formula  case  functional  remark  result
amorphous In-Zn-O (In:Zn = 1:1) containing one interstitial N2 molecule  mean of sites neighboring voids, εF at the CBM, chemical potential set by N2 gas  r2SCAN  a learned potential made the glass; not checked against measurements; without dispersion  E_f (q = 0) 1.33 eV
CH2CHCH adsorbed on Si-terminated hexagonal MoSi2(10-11)  -  r2SCAN+rVV10//rev-vdW-DF2  the same calculation in rev-vdW-DF2 missed its lab check  formation energy ΔEf with respect to gaseous CH4 and H2 2.62 eV
SiHN(CH3)2(ads) on NbSi2(10-12) with Si termination  -  r2SCAN+rVV10//rev-vdW-DF2  the same calculation in rev-vdW-DF2 missed its lab check  formation energy referenced to gas-phase CH4, NH3, SiH4 and H2 0.39 eV
Me-amd adsorbed on Al-terminated θ-CuAl2(001)  Me-amd: N,N'-dimethylacetamidinate  optB88-vdW//rev-vdW-DF2  the same calculation in rev-vdW-DF2 missed its lab check  formation energy taking CH4(g), NH3(g) and H2(g) as reference states 2.18 eV
SiHOH(ads) on Mo3Si(110) with Si termination  -  RPBE//rev-vdW-DF2  the same calculation in rev-vdW-DF2 missed its lab check; some starts fell apart, so it may be short-lived  formation energy taking H2O(g), SiH4(g) and H2(g) as reference states -1.19 eV
NCCN adsorbed on Rh(211)  -  rev-vdW-DF2  this method missed its lab check  formation energy taking NH3(g), CH4(g) and H2(g) as reference states 4.22 eV
CCC(C)O(ads) on Ru(10-11)  -  rev-vdW-DF2  this method missed its lab check  formation energy taking CH4(g), H2O(g) and H2(g) as reference states 5.13 eV
acac adsorbed on Mo(321)  acac: acetylacetonate  optB88-vdW//rev-vdW-DF2  the same calculation in rev-vdW-DF2 missed its lab check  formation energy taking CH4(g), H2O(g) and H2(g) as reference states 1.83 eV
PH2(ads) on CoAl(110) with Al/Co termination  -  r2SCAN+rVV10//rev-vdW-DF2  the same calculation in rev-vdW-DF2 missed its lab check; the slab's lower magnetic state isn't used  formation energy ΔEf with respect to gaseous PH3 and H2 -2.32 eV
peroxide O-O bond arising from self-trapping of holes (net charge +2) in the amorphous InGaZnO4 network  on atoms within a few Å of an O site at the top of the valence band, originally bonded to Zn at 1.97 Å, Ga at 1.99 Å, In at 2.13 Å, Zn at 2.16 Å, Fermi level at the conduction band minimum, against the perfect film  r2SCAN  a learned potential made the glass; not checked against measurements, and a related check on crystals missed; one site in one model  E_f (q = +2) 2.73 eV
Ta(NH3)Cl4 on N-terminated ε-TaN(10-11)  -  optB88-vdW//rev-vdW-DF2  the same calculation in rev-vdW-DF2 missed its lab check; some starts fell apart, so it may be short-lived  reaction energy to form it from solid tantalum and gaseous HCl, NH3 and H2 -8.62 eV
Mo2N(001) slab (β phase, Mo/N termination) with (CH3)3CN adsorbed  -  RPBE//rev-vdW-DF2  the same calculation in rev-vdW-DF2 missed its lab check  formation energy taking CH4(g), NH3(g) and H2(g) as reference states 3.39 eV